When ScWO₄ (space group C2/m, #12) is calculated with DD-r2SCANH with spin-orbit coupling, the excess of the least direct gap over the band gap by DD-r2SCANH is 0.13 eV.
When RbMnP (space group P4/nmm, #129) is calculated with HSE06, the magnetic moment is 0.00 μB/atom.
We ran PBE on cesium hexafluoroniobate (CsNbF₆) (space group R3m, #160) and found that its formation energy is -3.16 eV/atom.
When MnSnF₈ (space group Cmmm, #65) is calculated with r2SCAN+rVV10, the volume is 11.7 Å³/atom.
When Fe3PdF12 (space group C2/c) is calculated with r2SCAN+U, the magnetic moment is 0.00 μB/atom.
We ran r²SCAN on Bi₂O(SO₄)Cl₂ (space group C2/c, #15) and found that its density is 5.69 g/cm³, its energy above competing phases is 68 meV/atom and its cohesive energy is 3.77 eV/atom.
When CsTlGe₂Br₆ (space group Fm3̄m, #225) is calculated with HSEsol, the volume is 32.2 Å³/atom.
When LaGe2 (space group P-3m1) is calculated with PBEsol, the volume is 23.2 Å³/atom.